Calculated properties

Formula & Space group & System & Functional & Remark & Result & experiment \\
\hline
GaCoBa$_2$ & R3m, #160 & under uniaxial strain of -0.5% in the [11$\bar{2}$0] direction & DFT (PBEsol) & - & calculated band-gap energy 0.00 eV & - \\
Cd$_6$S$_5$Te & Cm, #8 & - & DFT (r2SCAN) & without LO-TO splitting & top zone-centre optical mode 292 cm-1 & - \\
SiH3I & Pmn21 & on the lattice of SiH3Br & PET-MAD-S 1.6+D3(BJ) (machine-learned potential) & - & lowest q = 0 optical phonon frequency ν$_{opt}$ (minus sign if imaginary) 30.05 cm-1 & - \\
HfZrS4 & P2/m & -2% uniaxial strain along [010] & HSE06+D3 & - & maximum first-shell bond length around zirconium 2.563 angstrom; mean lateral strain ε$_{lat}$ 0.416 % & - \\
antiperovskite InLa$_3$O & Pm$\bar{3}$m, #221 & - & DFT (r2SCAN) & - & density of states N(E) averaged over approximately E$_F$ ± 0.2 eV 0.582 states/eV per atom; Hill shear modulus 40.18 GPa; VRH Young's modulus 101.2 GPa; C11 128.0 GPa; C12 41.48 GPa; C44 38.26 GPa & - \\
GaTaO4 & F-43m & - & WC & doubtful & directional harmonic mean hole mass ⟨1/m$_h$*⟩⁻¹ 3.310 m₀ & - \\
Al$_5$Ru$_3$ & I4mm, #107 & - & DFT (LDA) & - & density of states N(E) averaged over approximately E$_F$ ± 0.2 eV 0.353 states/eV per atom & - \\
CuScSSe & P3m1, #156 & - & DFT (PBEsol) & - & C13 61.69 GPa; C33 131.2 GPa; C44 25.45 GPa; Poisson's ratio from the Hill-averaged bulk and shear moduli 0.341; longitudinal sound speed in the polycrystalline material 5.202 km/s; polycrystalline transverse sound velocity 2.558 km/s & - \\
Co$_3$PtSr$_2$ & R$\bar{3}$m, #166 & - & hybrid DFT (HSE06) & - & density of states N(E) averaged over approximately E$_F$ ± 0.2 eV 0.370 states/eV per atom; spin polarisation near the Fermi level -48.13 %; maximum site-projected spin moment 1.965 μB & - \\
CsTlCaBrI3 & Imm2 & - & DFT (r2SCAN) & without LO-TO splitting & top zone-centre optical mode 228 cm-1 & - \\
Ga$_4$NAs$_2$Sb & I$\bar{4}$2m, #121 & - & DFT (PBEsol) & without LO-TO splitting & top zone-centre optical mode 522 cm-1 & - \\
CoPtSi4 & P4/mmm & at 9 GPa & DFT (r2SCAN) & - & electrical resistivity at 300 K 13.9 μΩ cm & - \\
Al$_7$NAs$_6$ & R3m, #160 & - & PET-OMat-S (machine-learned potential) & without LO-TO splitting & top zone-centre optical mode 684 cm-1 & - \\
ordered Si$_{0.625}$Ge$_{0.375}$ & P1, #1 & - & Tersoff (force field) & - & cell volume per atom 19.3 Å^3/atom & - \\
CaGeO & P4/nmm, #129 & - & SCAN & - & cell volume per atom 16.5 Å^3/atom & - \\
In2Al3As3P2 & R3m & - & DFT (LDA) & - & CBM effective mass 0.09 m₀ & - \\
MgCa$_2$N$_2$ & C2/m, #12 & +1% biaxial strain parallel to (001), zero out-of-plane strain & hybrid DFT (HSE06) & - & calculated direct band gap 1.157 eV; ΔE vs. the undeformed cell 1.889 meV/atom; mean in-plane stress σ$_∥$ (positive = tensile) 1.692 GPa & - \\
Zr6Ti4CuAg & I4/mmm & - & DFT (PBEsol) & - & compression modulus 109 GPa & - \\
Ir$_3$Cu & Cmmm, #65 & under uniaxial strain of +2.4% in the [100] direction, other dimensions fixed & hybrid DFT (HSE06) & - & density of states N(E) averaged over approximately E$_F$ ± 0.2 eV 1.027 states/eV per atom; mean magnitude of the group velocity on the Fermi surface 4.231 10⁵ m/s; ΔE vs. the undeformed cell 11.34 meV/atom; longitudinal stress in uniaxial tension (+) or compression (−) 10.58 GPa & - \\
AsNbO$_4$ & I4$_1$/a, #88 & - & r2SCAN+rVV10 & - & CBM effective mass 0.74 m₀ & - \\
Al$_4$ZnCdO$_8$ & R3m, #160 & - & optPBE-vdW & - & formation energy from the elements -2.65 eV atom⁻¹ & - \\
ZnRhV & P4/nmm, #129 & -3% (001) biaxial strain & PET-OMAD-S (machine-learned potential) & - & lowest q = 0 optical phonon frequency ν$_{opt}$ (minus sign if imaginary) 96.51 cm-1 & - \\
MgPbSn4Se6 & P2/m & - & vdW-DF2 & - & calculated band-gap energy 0.28 eV & - \\
Ca2Ta2O7 & Fd-3m & - & DFT (PBEsol) & doubtful: two programs disagree under PBEsol & static relative permittivity 62.7 & Ca2Ta2O7 (monoclinic weberite polytype): static permittivity = 22.6 (ceramic, microwave frequency, corrected for porosity) \\
Hf2Zr3NbN6 & P-6m2 & - & PET-OMAD-S (machine-learned potential) & - & Hill shear modulus 143.6 GPa; VRH Young's modulus 360.6 GPa; C11 446.0 GPa; C12 154.1 GPa; C13 136.3 GPa; C33 462.4 GPa & - \\
stannic sulfide & Fd$\bar{3}$m, #227 & under uniaxial strain of -1.2% in the [001] direction & TASK & - & calculated direct band gap 2.095 eV & unstrained SnS2 (CdI2 type (C6), P-3m1): smallest direct gap = 2.88 eV (direct transition, optical absorption) \\
Al$_3$Co$_4$W & I4/mmm, #139 & - & hybrid DFT (HSE06) & without LO-TO splitting & top zone-centre optical mode 373 cm-1 & - \\
BaSrSn & F-43m & - & DFT (PBEsol) & without LO-TO splitting & top zone-centre optical mode 98 cm-1 & - \\
WRu4Al3 & I4/mmm & - & DFT (r2SCAN) & - & cell parameter a 4.263 angstrom; c lattice constant 12.03 angstrom; crystallographic density D$_x$ 10.16 g/cc; average nearest-neighbor distance 2.594 angstrom; minimum first-shell distance around W 2.613 angstrom; maximum first-shell bond length around tungsten 2.613 angstrom & - \\
RbInF2Cl2 & P4/mmm & on the lattice of CsInF2Cl2 & PBEsol+D3 & - & calculated band-gap energy 3.05 eV & - \\
InSiTe$_3$ & R$\bar{3}$, #148 & - & r2SCAN+D3(BJ) & - & CBM effective mass 0.34 m₀ & - \\
Hf3RuZn2 & P4/mmm & - & vdW-DF2 & - & density of states N(E) averaged over approximately E$_F$ ± 0.2 eV 0.481 states/eV per atom & - \\